Calculated properties

compound & symmetry & functional & d$_{NN}$(As–S) [Å] & d$_{NN}$(Ba–S) [Å] \\
\hline
BaAsS$_2$ & C2 & r²SCAN+rVV10 & 2.22 & 3.10 \\